Simulation summary

## (10$\bar{1}$1)-oriented In$_{2}$PbP$_{2}$ surface (space group P6$_{3}$/mmc)
r²SCAN+rVV10 results
E$_{surf}$: 0.72 J m-2